We ran SevenNet-l3i5 (machine-learned potential) on Ni5 Ti1 [Cmmm, orthorhombic] (remark: without LO-TO splitting) and found that its ω_max(Γ) is 272 cm⁻¹.
We ran AFQMC on Be2 N3 Sb1 Si2 [C2, monoclinic] and found that its E_coh is 4.883 eV atom⁻¹.